Computed values

formula & symmetry & functional & formation energy [eV/atom] \\
\hline
Cu3SeS & P63mc, #186 & DFT (r2SCAN) & -0.18 \\
Fr4HgAs2 & R-3m, #166 & r2SCAN+rVV10 & -0.52 \\
BiNb4Se8 & Imm2 & DFT (r2SCAN) & -0.83 \\
C4H10Cl2N6O4Zn & P21/c, #14 & r2SCAN+rVV10 & -0.72 \\
Cu2NbGe & P4/mmm & DFT (r2SCAN) & -0.13 \\
BiAuSe2 & R-3m, #166 & r2SCAN+rVV10 & -0.14 \\
CsTlFe2Cl6 & C2/c, #15 & r2SCAN+U+rVV10 & -1.37 \\
Tl3Bi2PuTe6 & C2/m & r2SCAN+rVV10 & -0.57 \\